Simulation summary

Formula  Case  Method  Mean bond length from Zr to the ligand's alcohol O [Å]  Average distance from zirconium to the coordinated carboxyl oxygen [angstrom]  Mean Zr–O(H2O) bond length [angstrom]  no. of H-bonds donated to outer H₂O  Number of hydrogen bonds accepted from outer-sphere water molecules
[Zr(C4H4O6)(H2O)6]²⁺(aq)  square antiprismatic, singlet, ligand bound by 1 alcohol O and 1 carboxyl O, protonated at alcohol O and carboxyl O; ligand, in any protonation state: L-tartrate  B3LYP-D4/C-PCM with 12 explicit outer waters  2.059  2.169  2.273  11  3